First-principles data

With ωB97X-D3(BJ), we obtain for gaseous AgMe⁺ (doublet, cation of: methylsilver) a net Hirshfeld charge on the Ag atom of 0.78 e, a Hirshfeld fragment charge of the CH3 ligand of 0.22 e, a Hirshfeld spin population on the Ag atom of 0.32 and a Hirshfeld spin population ρs(CH₃) of 0.68.
With ωB97X-D3(BJ), we obtain for gaseous AgCl(PMe3)⁺ (doublet, cation of: chloro(trimethylphosphine)silver) a net Hirshfeld charge on the Ag atom of 0.54 e, a net Hirshfeld charge on the Cl atom of -0.20 e, a Hirshfeld charge on the trimethylphosphine ligand of 0.67 e, a Hirshfeld spin population on the Ag atom of 0.28, a Hirshfeld spin population on the Cl atom of 0.35 and a Hirshfeld spin density on the trimethylphosphine ligand of 0.37.
With ωB97X-D3(BJ), we obtain for gaseous Ag(PH3)⁻ (singlet, in loosely held pieces, anion of: (phosphine)silver) a net Hirshfeld charge on the Ag atom of -0.87 e.
With ωB97X-D3(BJ), we obtain for gaseous Ag(N2)⁺ (singlet, cation of: (dinitrogen)silver) a net Hirshfeld charge on the Ag atom of 0.84 e and a Hirshfeld charge on the dinitrogen ligand of 0.16 e.